Simulation summary

Crystal, Symmetry, Theory, Volume per atom [Å³/atom]
Cu2Au, Cmcm, LDA, 13.0